Calculated properties

Pd adatom on the Si-terminated (001) surface of MnP-type PdSi, lowest-energy termination, no surface reconstruction by r2SCAN + transition-state theory with r2SCAN vibrations (remark: this method missed its lab check on pure metals' adatoms; its lowest form is 2 × Si vacancy plus 2 × Si adatom plus Pd adatom; a lower path may exist; a lower form of the defect may exist; may depend on the cell's size; this ideal face wouldn't be stable in equilibrium) → decimal logarithm of the defect diffusivity in cm²/s for surface migration along [010] at 300 °C -12.5
aqueous-phase ligand substitution step [VO(H2O)5]²⁺ + NH2OH ⇄ [VO(NH2OH)(H2O)4]²⁺ + H2O, ligand, in any protonation state: hydroxylamine by ωB97M-V/C-PCM//B3LYP-D4 with no outer waters (remark: the same calculation in ωB97M-V/SMD missed its lab check) → lg K for complex formation at 25 °C 7.0
isolated slab with 6 metal-atom layers built from bulk ferroelectric Pca21 ZrO2 in the (001) orientation, polar axis c, 1 by 2 cell, positive face plus 2 OH⁻, negative face plus 2 H⁺, Sn for Zr (1) per 53 Å² cell, middle-layer dopants by r2SCAN+rVV10 (remark: not checked against measurements; sensitive to the arrangement of H; the k-mesh can miss a band edge) → ionisation potential at the positive polar surface 6.87 eV, IP (P⁻ surface) 5.83 eV, P+ surface electron affinity 2.74 eV, electron affinity (negative polarization face) 1.70 eV, calculated band gap (counting any surface states) 4.13 eV
bilayer of boron phosphide on MoSSe (Se-Mo-S from the bottom) midway between AbA Bc and AbA Ca stacking, bottom-up stacking notation, uppercase anions, strained into a commensurate 1×1 cell by HSE06-D3(BJ) on r2SCAN+rVV10 geometries (remark: not checked against measurements; sensitive to the layer spacing, which this method didn't relax) → energy difference from the AbA Bc stacking 32.96 meV per unit cell
amorphous In-Zn oxide (In:Zn = 1:2), O atom (bonded to 2 In and 2 Zn; 2.63 Å from the defect) at an O vacancy holding two H (charge +2; as one H on metal and a hydroxyl; the missing O was bonded to 2 In and 2 Zn; nearest metals In at 2.1 Å, Zn at 2.1 Å, Zn at 2.4 Å, In at 2.8 Å and Zn at 3.0 Å) by DFT (r2SCAN) (remark: not checked against measurements; a learned potential made the glass; without the cell's charged background, about 0.2 eV higher per unit of positive charge; with the core hole its sign may differ) → initial-state O 1s core-level binding energy shift relative to the O average in the defect-free film 0.29 eV, initial-state oxygen 1s core-electron binding energy minus that of the same atom without the defect 0.10 eV
the aqueous half-reaction [TeOF(OH)4]⁻ + 2 H⁺ + 2 e⁻ ⇌ [TeOF(OH)2]⁻ + 2 H2O by LC-ωPBE-D3(BJ)/SMD//B3LYP-D4 with no outer waters (remark: the same calculation in ωB97M-V/SMD missed its lab check; the method's mean absolute error on like measurements is 0.44 V) → standard reduction potential vs. SHE 1.01 V
amorphous In-Zn mixed oxide with a molar In-to-Zn ratio of 2:1, O atom (bonded to 1 In and 3 Zn; 2.87 Å from the defect) at interstitial H (charge -1; as a hydroxyl; nearest metals Zn at 2.5 Å, Zn at 2.6 Å, Zn at 2.6 Å, In at 2.7 Å and In at 2.8 Å) by DFT (r2SCAN) (remark: such values missed their lab check; a learned potential made the glass; it may ionize in a larger cell; metals trap two of the electrons, and in HSE06 such forms are almost never as stable as charge +1) → oxygen-17 quadrupolar coupling C_Q -2.19 MHz, electric-field-gradient (EFG) asymmetry η 0.48
H interstitial near the amorphous Al2O3/bixbyite In2O3(001) interface, 1.2 Å from interface 1 in a-Al2O3, bonded to 1 O for q = +1 and to 2 In for q = -1 by hybrid DFT (HSE06) (remark: one site in one model; a metastable level; its depth differs with its charge; this method missed its lab check) → EV-referenced ε(0/-1) of bixbyite In2O3 1.78 eV, transition level below conduction band of bixbyite In2O3 (0/-1) 0.82 eV, (0/-1) charge transition level above the a-Al2O3 VBM 1.91 eV, thermodynamic transition level (0/-1), energy below the conduction band minimum of amorphous Al2O3 3.53 eV
gas-phase proton-transfer reaction TiI4 + HBr → TiBrI3 + HI by CCSD(T)//ωB97X-D3(BJ) (remark: the same calculation in ωB97M-V missed its lab check on activation energies; its basis overbinds saddles with such heavy atoms, so the barrier is probably too low) → singlet TS enthalpy relative to isolated reactants (T = 298 K) 54.6 kJ/mol
hafnon (HfSiO4), F–vacancy defect pair (F(O)–V(Hf)), charge -1, C1 symmetry, atom: the defect's F, with 1 Si and 1 Hf as neighbours by DFT (r2SCAN) → highest single-atom vibrational wavenumber with all other atoms frozen 670 cm^-1, second-highest vibrational wavenumber from the single-atom partial Hessian (all other atoms frozen) 291 cm^-1, ν̃_E (softest axis, all other atoms fixed) 227 cm^-1
oxidation reaction between H2SO5(aq) and the silicon-carbon bond of Si(OSiH3)2(OH)-CH3 (cluster representation of a low-permittivity organosilicate), multi-step oxidation pathway, 3 extra explicit waters, 1 mol L⁻¹ pre-associated etchant by LC-ωPBE-D3(BJ)/SMD//B3LYP-D4 (remark: this method missed its lab check; the change with temperature is unreliable; B3LYP-D4 and ωB97M-V disagree, so the saddle may be misplaced) → log10 of the reaction rate per bond in 1/s from the Eyring equation at 80 °C with the preassociated etchant complex at 1 M -17.3, log10 of the reaction rate per bond in 1/s from the Eyring equation at 130 °C with the preassociated etchant complex at 1 M -14.9
Al2O3 layer on the (0001) surface of GaN, Al atom (bonded to 1 H at 1.66 Å and 5 O at 1.80 to 2.01 Å; bonded to the added H; 3.6 Å into the amorphous Al2O3 from the interface at the N face (000-1) of GaN) at interstitial H (charge -1; 3.2 Å into the amorphous Al2O3 from the interface at the N face (000-1) of GaN) in a stack by PBEsol ΔSCF on HSE06 geometries (remark: atoms' shifts narrowly missed their lab check; one small model of the interface; the glass has partly ordered; includes a wider rearrangement of the stack; the frozen core made Al's shifts 12% off in test molecules) → ΔBE(Al 2p) vs. the interior mean of defect-free amorphous Al2O3 -1.09 eV, Al 2p core-level shift in the initial-state approximation, relative to the average for atoms inside the amorphous Al2O3 in the absence of the defect -0.87 eV, Al 2p CLS, screening part (ref. mean line inside defect-free a-Al2O3) -0.22 eV